crystal, case, theory, remark, "transition-state destabilisation relative to the clean surface, both energies referenced to the gas (positive = less stable) [eV]"
the reaction Co(iPr-dad)2* → Co(CH3CH(CH3)NCHCNCH(CH3)CH3)(iPr-dad)* + H* on Si-terminated CoSi2(111) precovered with 6.1 H per nm², "1.49 nm² cell, iPr-dad: 1,4-diisopropyl-1,4-diazabutadiene", RPBE//rev-vdW-DF2, -, 0.44
"surface reaction SiH3Cl* → SiH2Cl* + H* on CsCl-type RuSi (110), Ru/Si-terminated, carrying 14.4 Si per nm² beforehand", 0.97 nm² cell, optB88-vdW//rev-vdW-DF2, the same calculation in rev-vdW-DF2 missed its lab check on clean surfaces' barriers; it binds differently on the clean surface, 1.57